Calculations on polar orthorhombic (Pca21) Hf₀.₅Zr₀.₅O₂ with Al on 6.25% of the cation sites and H on 3.12% of the anion sites (stress-free, one quasi-random Hf15Zr15Al2O62H2 cell) with r2SCAN+rVV10 yield an effective CN of O of 3.3, an average length of bonds to O of 2.113 Å, an effective CN of H of 2.7 and an average length of bonds to H of 2.063 Å.
Calculations on P42/nmc tetragonal HfO₂ containing 6.25% silicon and 6.25% titanium on the metal sites (stress-free, one quasi-random Hf28Si2Ti2O64 cell) with r2SCAN+rVV10 (remark: the tetragonal cell is distorted, and is tetragonal only on average) yield an effective CN of O of 2.9 and an average length of bonds to O of 2.052 Å.
With r2SCAN+rVV10, we obtain for layered hexagonal phase of Zn₀.₆₇Mg₀.₃₃O with lanthanum on 12.5% of the cation sites and a compensating cation-vacancy concentration of 6.25% of those sites, constrained to stay flat (stress-free, one quasi-random Zn23Mg16La6O48 cell) an effective CN of O of 3.8 and an average length of bonds to O of 2.045 Å.
Calculations on ZrO₂ (polar orthorhombic, No. 29) doped with Sc and Mo on 12.5% and 6.25% of the cation sites respectively (stress-free, one quasi-random Zr26Sc4Mo2O64 cell) with r2SCAN+rVV10 yield an effective CN of O of 3.2 and an average length of bonds to O of 2.114 Å.